Computed values

Task: estimate the HSE06+D3(BJ) result for monoclinic SiSSe (P21/c, No. 14).
Answer: V/N 24 Å³/atom

Q: What does r2SCAN meta-GGA give for cubic SnTi3 (Pm-3m, No. 221)?
A: The V/N is 18 Å³/atom.

Task: estimate the PBEsol+D3(BJ) result for trigonal Mg2CaP2 (P-3m1, No. 164) (uniaxially strained by -3.6% along [0001]).
Answer: strain energy per atom 7.868 meV atom⁻¹ and stress along the uniaxial loading direction (positive for tension) -3.286 GPa

Task: estimate the r2SCAN meta-GGA result for tetragonal AuTa (P4/nmm, No. 129).
Answer: enthalpy of formation -0.1 eV/atom

Task: estimate the WC result for cubic GaPdHfLi (F-43m, No. 216).
Answer: mh* (harmonic average over directions) 0.560 m0

Task: estimate the DSH result for trigonal PdNiBa2O6 (P-3m1, No. 164).
Answer: calculated E_gap 4.5 eV

Task: estimate the DFT (PBEsol) result for SrMg (Pmma).
Answer: unit-cell parameter a 5.840 Å, lattice constant b 4.128 Å, c 5.840 Å, crystallographic density Dx 2.640 g cm⁻³, mean nearest-neighbour (NN) spacing 3.576 Å and mean Sr–neighbor distance (8 nearest neighbors) 3.576 Å

Task: estimate the MACE-MPA-0 (machine-learned potential) result for orthorhombic GaCu3Ba2 (Pmm2, No. 25).
Answer: enthalpy of formation -0.1 eV/atom

Q: What does r2SCAN meta-GGA give for orthorhombic SeO2 (P212121, No. 19)?
A: The crystallographic density Dx is 4.110 g cm⁻³, the mean nearest-neighbour (NN) spacing is 1.684 Å, the unit-cell parameter a is 4.330 Å and the c is 8.056 Å.
As measured, SeO2 (selenolite, tetragonal, P42/mbc) has a density of 4.161 g/cm³ (299 K, X-ray diffraction).

Task: estimate the HSE06 hybrid DFT result for rhombohedral Ag3NiMg2 (R-3m, No. 166).
Answer: V/N 18 Å³/atom

Task: estimate the HSE06 hybrid DFT result for Ir2Ni2GeSi (P4mm).
Answer: V/N 13 Å³/atom

Task: estimate the DFT-LDA result for tetragonal MgCu2GeSe4 (I-42m, No. 121) (lattice parameters set to Cu2CdGeSe4 values).
Answer: calculated E_gap 0.0 eV